First-principles data

At the PBE0-D3(BJ) on r2SCAN+rVV10 geometries level, the reaction Si-C + HBr → Si-Br + H-C of one molecule with one Si-C bond in amorphous SiC:H with a hydrogen content of 42 at.% (simulation cell Si40C44H60) (one Si–C bond (1.9 Å, chosen for a low saddle-point energy), Si under attack 4-fold coordinated by C, leaving C 4-fold by Si at 84°, 104° and 136° to the bond) (remark: barely checked against measurements; the glass is a bond-switching model; probably about 0.2 eV too low, to judge by coupled cluster on molecules; the highest of 2 saddles; the molecule is no longer intact at the start) shows an Ea (from the molecule's lowest state next to the bond) of 0.55 eV.

According to r2SCAN+rVV10, the reaction Ge-H* + ZrCl4 → Ge-Cl* + ZrHCl3 (ligand's swap with surface hydrogen) on H-covered Ge(100)-(2×1) at 1 ML (one H per dimer atom) (1.28 nm² simulation cell) (remark: not checked against measurements) has an activation barrier from the adsorbed state of 1.22 eV, an ETS relative to separated reactants of 0.65 eV, a reverse barrier from the adsorbed products of 0.13 eV and an overall barrier height, largest energy difference between any state and a later, higher one, counting desorption of 1.95 eV.